Formula	Symmetry	System	Method	Result	experiment
LaZnGa2Al4	P4/mmm	-	MACE-MPA-0 (machine-learned potential)	volume 19.2 Å³/atom	-
IrPt2Ge4	C2/m	-	PET-OMAD-S (machine-learned potential)	volume 16.6 Å³/atom	-
NbNi3Ge2	P63/mmc	-	PET-OMat-S (machine-learned potential)	volume 13.2 Å³/atom	-
Sn2Pb11Si	R3m	-	DFT (r2SCAN)	density 7.691 g/cm³; mean distance to the nearest neighbour 2.909 Å; lattice constant a 4.787 Å; lattice constant c 83.06 Å; mean distance from the Pb site to its 4 nearest neighbours 2.964 Å	-
CoNiCu3	Imm2	-	EAM (force field)	shear modulus (Hill average) 64.42 GPa; Young's modulus (Hill average) 166.2 GPa; Poisson's ratio (Hill average) 0.290; longitudinal speed of sound in a polycrystal 4.940 km/s; transverse speed of sound in a polycrystal 2.688 km/s; elastic Debye temperature 395.7 K	-
SnTa2Te5Se	Cm	-	hybrid DFT (HSE06)	density of states within about 0.2 eV of the Fermi level 0.293 states/eV per atom	-
Sc4SiGeO10	I-4m2	[110]–[001] shear strain: +1.5%	RS-DDH	computed band gap 5.41 eV	-
Cs5AuAsP	R3m	-	hybrid DFT (HSE06)	volume 39.7 Å³/atom	-
PtNi	Pmmn	+2% [001] uniaxial strain	DFT-PBEsol	computed band gap 0.00 eV	unstrained Pt0.5Ni0.5 (alloy, disordered fcc, Fm-3m): band gap 0 eV (a metal, no gap)
CdSn3O4	I4mm	-	DFT (r2SCAN)	computed band gap 0.60 eV	-
ScCa2TaO6	Fm-3m	-	hybrid DFT (HSE06)	computed smallest direct gap 4.761 eV	-
CaH2	Fm-3m	-	r²SCAN+D3(BJ)	onset of strong absorption (10 per μm) 3.859 eV; reflectance at 589 nm 11.36 %; refractive index at 589 nm 2.017; extinction coefficient at 589 nm 0.000; refractive index at 193 nm 1.581; extinction coefficient at 193 nm 0.696	-